We ran the study of adsorption in HSE06+D4 (starting from r2SCAN's structures) on the (11$\bar{2}$0) surface of wurtzite ZnS in P6$_{3}$mc and found that its energy of adsorption of CO from the D4-corrected HSE06 hybrid functional is -0.39 eV.